First-principles data

1. rhombohedral Rh3 Te8 (space group R3̄): TPSS density of states within about 0.4 eV of the Fermi energy 0.349 states/eV per atom
2. Pt3SeS5 (space group Cm): N12-SX calculated E_gap 1.50 eV
3. monoclinic C3 N2 Zr8 (space group C2/m): HISS calculated E_gap 0.00 eV
4. trigonal Fe1 K1 Mo2 O8(101̄0) surface (space group P3̄m1), 14.8 Å thick layer: HSE12 magnetic moment 0.42 Bohr magnetons per atom
5. triclinic Ru1 Se4 W2(0 1 0) surface (space group P1̄), 13.2 Å thick layer: PET-OMAD-S (machine-learned potential) γ_surf 0.34 J m-2
6. cubic Fe4 Hf1 Mg1 (space group F4̄3m), substitutional zirconium on the hafnium site (Zr_Hf), substituted fraction x = 1/4: optPBE-vdW density of states within about 0.4 eV of the Fermi energy 0.919 states/eV per atom, spin polarization P close to the Fermi level -5.30 %, total spin magnetic moment of the cell 23.94 μB, largest local spin magnetic moment μ_spin 1.678 μB
7. triclinic S1 Sc4 Te5 (space group P1̄), substitutional selenium on the tellurium site (Se_Te) (site 1 of 3), substituted fraction x = 1/15: DFT (PBEsol) density of states within about 0.4 eV of the Fermi energy 0.310 states/eV per atom
8. Mn2CoAl2B2 (space group Cmmm), Cu substituting for Co, 1 in 5: SOGGA density of states within about 0.4 eV of the Fermi energy 0.578 states/eV per atom, spin polarization P close to the Fermi level 7.81 %, total spin magnetic moment of the cell 2.893 μB, largest local spin magnetic moment μ_spin 0.321 μB
9. cubic Sc7 Y1 (space group Fm3̄m): HSE06 hybrid DFT density of states within about 0.4 eV of the Fermi energy 1.418 states/eV per atom
10. hexagonal Au2 Nb1 (space group P6/mmm): TASK density of states within about 0.4 eV of the Fermi energy 0.315 states/eV per atom
11. triclinic Al4 As4 Ga3 In1 Sb4 (space group P1): DFT-LDA (remark: doubtful: it includes the strain energy of another functional's geometry) enthalpy of mixing ΔH_mix from the C2 end members InGa₃Al₄As₈ and InGa₃Al₄Sb₈ 30.30 meV atom⁻¹
12. Hg3STe2 (space group C2): HSE06 hybrid DFT heat of formation -0.21 eV atom⁻¹
13. γ-silicon nitride (space group Fd3̄m), substitutional niobium on the silicon site (Nb_Si) (6-fold site), with 16.7% niobium: DFT (PBEsol) (remark: doubtful: the moment doesn't fit the electron count, so bands are partly filled on this k-mesh) calculated largest eigenvalue gap in the neighborhood of the Fermi level 0.626 eV, calculated occupied-unoccupied gap 0.000 eV; vs experimental value: undoped Si3N4 (c (cubic), Fd-3m): band gap 4.8 eV
14. rhombohedral tantalum(IV) sulfide (TaS₂) (space group R3̄m): optB88-vdW density of states within about 0.4 eV of the Fermi energy 0.467 states/eV per atom
15. benitoite-type BaSi₄O₉: PBEsol+D3(BJ) (remark: doubtful: it includes the strain energy of another functional's geometry) heat of formation -2.94 eV atom⁻¹
16. tetragonal Cd1 Hg1 Te4 Zn2 (space group I4̄2m): r2SCAN meta-GGA electron effective mass 0.07 m0